When SiHC(CH3)(NCH3)2 adsorbed on Co(0001) is calculated with rev-vdW-DF2 (remark: some starts fell apart, so it may be short-lived), the shortest bond from adsorbate N to surface Co is 1.97 Å, the shortest bond from adsorbate Si to surface Co is 2.25 Å, the shortest bond from adsorbate H to surface Co is 1.67 Å, the longest C-N bond length within the adsorbate is 1.51 Å, the C-C bond length within the adsorbate is 1.53 Å and the C-Si bond length within the adsorbate is 2.09 Å.